DFT results

| Crystal | Symmetry | System | Functional | Remark | Formation enthalpy [eV atom⁻¹] |
|---|---|---|---|---|---|
| AgGaSSe | Pc | P1-type order, 50% pairs of dissimilar atoms | r2SCAN | doubtful: it includes the strain energy of another functional's geometry | -0.57 |
| Au3Bi2PS6 | P-3m1 | - | PBE | - | 0.06 |
| Nb2CoNiSi2 | R-3m | - | LDA | doubtful: it includes the strain energy of another functional's geometry | -0.20 |
| ordered MoSe1.25Te0.75 | P3m1 | - | PBE+D3(BJ) | - | -0.51 |